Within PBEsol, Sc4TiAs5 [I4/m] is found to have a C33 of 231.1 GPa, a C44 of 43.37 GPa, a Voigt-Reuss-Hill Poisson ratio ν_VRH of 0.245, a v_L (polycrystal) of 5.872 km s⁻¹, a shear sound speed (polycrystalline) of 3.410 km s⁻¹ and a Debye temperature from elastic wave velocities of 421.6 K.
Ir4Ni5 [I4/mmm] was studied in PBEsol, where its C33 equals 404.4 GPa, its C44 equals 172.4 GPa, its Voigt-Reuss-Hill Poisson ratio ν_VRH equals 0.301, its v_L (polycrystal) equals 5.435 km s⁻¹, its shear sound speed (polycrystalline) equals 2.902 km s⁻¹ and its Debye temperature from elastic wave velocities equals 419.9 K.